rhombohedral K2 O8 Pb1 S1 Se1 (R3m) was studied in MACE-MPA-0 (machine-learned potential), where its VRH shear modulus G equals 12.22 GPa, its modulus of elasticity (Hill average) equals 32.34 GPa, its Γ-point frequency of the computational cell's topmost phonon branch equals 1040 cm-1, its Voigt-Reuss-Hill Poisson ratio ν_VRH equals 0.323, its longitudinal acoustic velocity (polycrystalline average) equals 3.310 km s⁻¹ and its aggregate shear-wave velocity V_S equals 1.692 km s⁻¹.

HgZn4Te5 (R3m) was studied in MACE-MPA-0 (machine-learned potential) (remark: without LO-TO splitting), where its ω_max(Γ) equals 178 cm-1.

Ga3AlN3P (R3m) was studied in r²SCAN, where its formation energy equals -0.60 eV per atom.

Within r²SCAN, tetragonal Ag1 Hf4 Pt1 (P4/mmm) is found to have a cell volume per atom of 19.9 Å³/atom.

Within PET-OMat-S (machine-learned potential), tetragonal Pd1 Rh1 Ti4 (P4/mmm) is found to have a bulk modulus K of 143 GPa.

Within r²SCAN, Rb3AuCl2 (I4/mmm) is found to have a formation energy of -1.55 eV per atom.

Within HSE06, tetragonal Cu2 La1 Lu1 O2 Te2 (P4mm) (at the lattice parameters of LaLuCu₂O₂Se₂) is found to have a lowest q = 0 optical phonon frequency ν_opt (minus sign if imaginary) of 67.80 cm-1.

Within rigid-ion Morse (force field), monoclinic Mg3 O4 Zn1 (C2/m) ((010)-plane biaxial strain: -0.8%) is found to have a cell volume per atom of 9.3 Å³/atom.